Formula & Symmetry & Case & Method & Computed Eg (direct) [eV] \\
\hline
HfSiO4 & F-43m & - & r2SCANh & 6.173 \\
SrBi2ZrO6 & R3 & at 6 gigapascals & HSE06 & 4.184 \\
Ca2LaTaO6 & R-3 & - & r²SCAN & 4.541 \\
YGaF6 & Fm-3m & +1% biaxial strain in the (001) plane & DD-r2SCANH & 12.98 \\